{"formula": "cubic Si", "sg": "#227", "case": "Si-site Cd at a perfect (undissociated) screw dislocation, Burgers vector 1/2⟨110⟩, line along ⟨110⟩, core structure: glide set, reconstructed with a double period, one defect per 15.4 Å of line", "xc": "r2SCAN", "distance from Cd to its nearest atom (in the bulk, charge -1) [Å]": 2.48, "Löwdin charge of Cd (in the bulk, charge -1) [e]": 1.28, "Hirshfeld moment of Cd (in the bulk, charge -1) [μB]": 0.14}